DFT results

bare Mo(110), butanethiol adsorbed, 1.12 nm² cell; r2SCAN+rVV10; d_min(S_molecule–Mo_surface) 2.42 Å; net Bader charge on the adsorbed molecule -0.24 e